Simulation summary

Within PBE+D3, Ga2PAs [#160] (at the lattice parameters of In2PAs) (remark: without LO-TO splitting) is found to have a highest zone-center phonon of 264 cm-1.